Al(EtCp)Cl2 adsorbed on Al-terminated NiAl(100) | rev-vdW-DF2 (remark: an adsorbate's ring lies on the surface, and has nearly left its metal) | nearest-neighbor distance from adsorbate Al to surface Al: 2.58 angstrom | d_min(C–Al), adsorbate C to surface Al: 2.04 angstrom | d_min(Cl–Al), adsorbate Cl to surface Al: 2.37 angstrom | longest intra-adsorbate C-C bond length: 1.59 angstrom | Al-C bond length of the adsorbed species: 2.32 angstrom | longest Al–Cl bond in the adsorbed species: 2.37 angstrom
wurtzite AlN, hafnium-vacancy pair (Hf_Al–V_N), total spin moment of 2 μB in the 0 charge state and 1 μB in the -1 charge state | HSE (remark: the carrier changes its orbital on the way; such barriers missed their lab check, and real ones can be far lower) | Marcus barrier height for electron trapping at the defect with charge 0: 0.15 eV
clean (0001) surface of β-Si3N4, N atom (bonded to N and O) of intact adsorbed N2O, surface coverage 0.67 nm⁻² | PBEsol ΔSCF on r²SCAN+rVV10 geometries (remark: not checked against measurements; the surface is metastable, as it has a lower form; less sure, as electrons probably drifted into a level that the hole pulls down) | core-level N 1s binding-energy shift (relative to N bonded to N and O in gaseous N2O): -5.73 eV
W2C (space group P-31m), Sb migration by the vacancy mechanism, on W's site, paired with a vacancy of W | r²SCAN | antimony Bader net charge in the minimum-energy state: 0.07 e | magnetic moment of Sb in the lowest-energy state: 0 μB | relaxation volume in the lowest-energy state: 1.2 Å3 | minimum Sb-C distance in the ground state: 2.63 angstrom | minimum Sb-W distance in the ground state: 2.67 angstrom
pristine (111) facet of Au, ordered monolayer of the phosphonic acid C6H2F5O3P (R-PO(OH)2 → RPO3H* + ½ H2, R = pentafluorophenyl), Γ = 3.92 molecules nm⁻², 2/cell | optB88-vdW on rev-vdW-DF2 geometries (remark: not checked against measurements; without the herringbone reconstruction) | energy of reaction per attached molecule starting from the unfunctionalised substrate and the gas (negative if downhill): -1.09 eV
reaction Rh(MeCp)(chd)* → Rh(cyclo[C(CH2)CHCHCHCH])(chd)* + H* on Rh(211) precovered with 7.9 NH per nm², 1.78 nm² cell, chd: 1,3-cyclohexadiene | harmonic transition-state theory on r²SCAN+rVV10//rev-vdW-DF2 (remark: the same calculation in rev-vdW-DF2 missed its lab check on clean surfaces' barriers; the slab's lower magnetic state isn't used; may be too fast, as any rise to the separated fragments isn't counted) | base-10 logarithm of the forward reaction rate constant in s⁻¹ at 200 °C: -2.6 | base-10 logarithm of the forward reaction rate constant in s⁻¹ at 300 °C: -0.1 | base-10 logarithm of the forward reaction rate constant in s⁻¹ at 400 °C: 1.6 | log10 of the reactive uptake coefficient at 300 °C, excluding site blocking by the layer: -7.3
amorphous oxide of Ga and Zn in the atomic ratio 1:1, Ga atom (bonded to 5 O; 2.60 Å from the defect) at interstitial H (charge +1; as a hydroxyl; nearest metals Zn at 2.4 Å, Ga at 2.4 Å, Zn at 2.4 Å, Ga at 2.6 Å and Zn at 3.0 Å) | r²SCAN (remark: not checked against measurements; a learned potential made the glass; without the cell's charged background, about 0.2 eV higher per unit of positive charge; with the core hole its sign may differ) | ΔEB(Ga 1s, initial state) with respect to the pristine-film Ga average: 0.31 eV | initial-state Ga 1s core-level shift (CLS) from the same atom's binding energy in the pristine structure: 0.16 eV
pristine Ir(111) slab, band of the Mo-Cl stretch of Cl bonded to Mo (one mode per cell) at the reacting site before the step MoO2Cl* → MoO2* + Cl* (earlier: MoO2Cl2 dissociates at its bond to Cl), 1.0 nm² per periodic cell | rev-vdW-DF2 (remark: not checked against measurements) | infrared intensity per cell for polarization perpendicular to the surface: 41 km/mol
amorphous oxide of Ga and Zn in the atomic ratio 2:1, Zn atom (bonded to 5 O at 1.95 to 2.45 Å), defect-free, melt-quenched sample 6 | r²SCAN with semicore states (remark: such values missed their lab check; a learned potential made the glass) | electric quadrupole interaction constant C_Q(⁶⁷Zn): 26.4 MHz
the aqueous cleavage of the Si-O bond of SiF3-OH by H2PO4⁻, 3 further explicit waters, etchant at 1 mol/L, associative path | PBE0-D3(BJ)/SMD//B3LYP-D4 (remark: this method missed its lab check) | ΔG of the reactant complex vs. separated reactants (25 °C): -1.6 kJ mol⁻¹ | activation free energy from the separated reactants to the first transition state (Si–O bond formation) at 25 °C: 9.7 kJ mol⁻¹ | relative Gibbs energy of intermediate 1 (adduct, 25 °C, separated reactants = 0): -17.1 kJ mol⁻¹ | Gibbs free energy change from the separated reactants to the second intermediate, an adduct, at 25 °C: 7.2 kJ mol⁻¹ | ΔG‡ for Si-O bond cleavage via TS3 measured from the separated reactants at 25 °C: 25.5 kJ mol⁻¹ | G(product complex) − G(separated reactants) at 25 °C: 17.0 kJ mol⁻¹
(Li, Ga)-codoped w-ZnO with Li on 16.7% and Ga on 16.7% of cation sites, stress-free, Zn32Li8Ga8O48 SQS supercell, one configuration | GGA-PBEsol (remark: not checked against measurements) | a-axis lattice parameter: 3.210 angstrom | c: 5.148 angstrom
I–H bond scission in adsorbed HI on Mo(321) with an I precoverage of 6.3 × 10^14 cm⁻², slab cell with a surface area of 1.11 nm² | optB88-vdW//rev-vdW-DF2 (remark: not checked against measurements; an adsorbed state may be short-lived) | reaction energy at infinite separation of the adsorbed species: -1.82 eV